Computed values

We ran r2SCAN on an In atom (bonded to 6 O at 2.10 to 2.24 Å) in amorphous InGaZnO4 (cooled at 3 K/ps) (defect-free, quenched sample 4) (remark: such values missed their lab check, which had only other elements; a learned potential made the glass; the sign means little, as η is near 1) and found that its indium-115 quadrupolar coupling C_Q is -132 MHz and its asymmetry ηQ of the quadrupole coupling tensor is 0.90. We ran LAK on r2SCAN geometries on an In atom (bonded to 6 O; 3.30 Å from the defect) at an O vacancy holding one H (charge +1; as H on metal; the missing O was bonded to 3 In and 1 Zn; nearest metals Zn at 1.6 Å, In at 2.1 Å, In at 2.6 Å, Zn at 3.0 Å and In at 3.0 Å) in amorphous In-Ga-Zn oxide (In:Ga:Zn = 5:1:3) (remark: such values missed their lab check, which had only other elements; a learned potential made the glass) and found that its indium-115 quadrupolar coupling C_Q is -99 MHz.